DFT results

Ni3AuIn2 (P-6m2), neutral In-on-Ni antisite, 36-atom cell by HSE06 => average DOS within approximately ±0.4 eV of the Fermi level 0.357 states/eV per atom
2H-WTe2, Ni substituting for W (Ni(W)), 1 in 8 by r2SCAN (remark: doubtful: it includes the strain energy of another functional's geometry) => substitution energy E_sub 1.57 eV
Ti4VN4 (I4/m, no. 87), Mo substituting for vanadium (Mo(V)), 1 in 4 by PBEsol => lattice parameter a 6.546 Å, unit-cell parameter c 4.216 Å, average nearest-neighbor distance at the 4-coordinate dopant site 2.108 Å, volumetric strain based on volume per atom 0.552 %
Mo3Cr4(110) surface (I4/mmm, no. 139), 4.2 Å film by PBEsol => specific surface energy 3.04 J/m^2
HfZrZn2Ga4 (I4/mmm, no. 139) by PET-OMat-S (machine-learned potential) => E_form -0.43 eV per atom
Sc2TiMnSi2 (P-4m2, no. 115), Cu substituting for Mn (Cu(Mn)), 1 in 4 by MVS (remark: doubtful) => average DOS within approximately ±0.4 eV of the Fermi level 0.641 states/eV per atom, spin polarization near the Fermi level -12.34 %, net spin magnetisation per cell 1.98 μB, highest spin moment of any atom 3.161 μB
SnSi2 (P2/m, no. 10), neutral Si-on-Sn antisite defect (Si(Sn)) (next to 2 Si and 2 Sn), 24-atom cell, Sn-rich by r2SCAN+rVV10 => defect formation enthalpy ΔH_f -0.43 eV
Ta2AuAl(110) surface (P4mm, no. 99), 6.0 Å film by r2SCAN => mean nearest-neighbour distance 2.711 Å, slab thickness between the outermost nuclei 4.332 Å, shortest nearest-neighbor distance 2.642 Å
Pu2Rh2In(100) surface (P4/mbm, no. 127), 3.7 Å film by r2SCAN => work function 2.97 eV
Ti3Ni3Ge2Si(10-10) surface (P-62m, no. 189), 10.7 Å film by BEEF-vdW => average DOS within approximately ±0.2 eV of the Fermi level 0.858 states/eV per atom
2H-YCuO2 (P63/mmc), Hg substituting for Cu, 1 in 8 by HSE06 => calculated maximum gap around the Fermi energy 1.333 eV, calculated energy gap between occupied and unoccupied states 1.084 eV, net spin magnetisation per cell 1 μB, highest spin moment of any atom 0.201 μB [measured: undoped YCuO2 (phase not stated): optical gap 3.5 eV]
ZrNbO4 (I4_1md, no. 109) by SevenNet-0 (machine-learned potential) => second-order elastic constant C44 57.08 GPa, ν_H 0.364, longitudinal sound speed in the polycrystalline material 7.213 km/s, transverse elastic wave velocity in the polycrystal 3.337 km/s, elastic-constant Debye temperature T_D 477.8 K
In4GaAs5 (I-4), (100) surface, 14.2 Å film by MS0 => ionization potential (IP) 4.71 eV
CaAuAl (P-62m, no. 189) by PET-OMAD-S (machine-learned potential) => E_form -0.66 eV per atom
NbPt6Ga (P4/mmm, no. 123), neutral Pt monovacancy (V(Pt)) (next to 4 Ga and 8 Pt), 32-atom cell, from the pure elements by r2SCAN+SOC => defect formation enthalpy ΔH_f 1.08 eV
LaRuNiAs2 (P4/nmm), (100) surface, 4.2 Å film by HSE06 => average DOS within approximately ±0.2 eV of the Fermi level 0.659 states/eV per atom
TlCdSb (Pnma, no. 62), neutral Cd-on-Tl antisite defect (Cd(Tl)), 24-atom cell by PBEsol => average DOS within approximately ±0.4 eV of the Fermi level 0.215 states/eV per atom
Fr3IrF6 (Fm-3m), (110) surface, 6.8 Å film by HSE06 (remark: doubtful: the cells may differ in a second way, such as a distortion that only some of them made, so their differences needn't come from the stated change) => calculated smallest valence-to-conduction band gap at the same k-point 2.853 eV
Sc6MnZnN2 (R32, no. 155) by MACE-MPA-0 (machine-learned potential) => Hill-averaged shear modulus G_H 44.09 GPa, isotropic Young's modulus in the Voigt–Reuss–Hill (VRH) scheme 115.1 GPa, highest Γ-point phonon frequency of the simulation cell 391.4 cm-1, ν_H 0.306, longitudinal sound speed in the polycrystalline material 6.202 km/s, transverse elastic wave velocity in the polycrystal 3.281 km/s
Sc3Rh2Al (P4/mmm), (110) surface, 4.6 Å film by PBEsol+DMFT => highest long-lived on-site d-electron moment in the paramagnetic (PM) phase 0.000 μB, largest equal-time local magnetic moment of any d shell 1.188 μB, ratio of the quasiparticle effective mass to the band mass 1.018
ZnGaSnSb3 (Imm2), (100) surface, 8.8 Å film by LDA => average DOS within approximately ±0.2 eV of the Fermi level 0.250 states/eV per atom
Ti6C2O(001) surface (P4_2/mnm, no. 136), 18.3 Å film by r2SCAN+D3(BJ)-ATM => specific surface energy 3.56 J/m^2
K2SrNiN6O12 (Fm-3, no. 202) by r2SCAN => highest spin moment of any atom 1.477 μB
Ni3In (P63/mmc), (10-10) surface, 9.1 Å film by BEEF-vdW => magnetization M 0.15 Bohr magnetons per atom
Ti6PdBi (Pm-3, no. 200), neutral Ti monovacancy (V(Ti)), 32-atom cell, from the pure elements by PBEsol => defect formation enthalpy ΔH_f 2.24 eV
cubic Laves phase TiCo2, Ba substituting for Ti (Ba(Ti)), 1 in 8 by optB86b-vdW (remark: doubtful: it includes the strain energy of another functional's geometry) => substitution energy E_sub 3.76 eV
V3W3N4(110) surface (P4mm, no. 99), 8.2 Å film by PBEsol => work function 3.74 eV
Ba3Hf3As2P4 (P-1, no. 2) by LDA (remark: doubtful: it includes the strain energy of another functional's geometry) => ΔE_mix vs. R-3m BaHfAs2 and R-3m BaHfP2 1.998 meV per atom
SrRuAlO6(11-20) surface (P312, no. 149), 5.0 Å film by HSEsol (remark: doubtful: this k-mesh is coarse for a metal) => ionization potential (IP) 7.05 eV
Rh2CoAl4 (P4/mmm, no. 123) by PBEsol+SOC => average DOS within approximately ±0.4 eV of the Fermi level 0.468 states/eV per atom
BaI4(100) surface (P-1, no. 2), 11.5 Å film by optB88-vdW => E_vac − E_CBM 4.41 eV
TiAl (Pmma, no. 51), Hf substituting for Ti (Hf(Ti)) (next to 6 Al and 6 Ti), 1 in 16 by r2SCAN => substitution energy E_sub 0.35 eV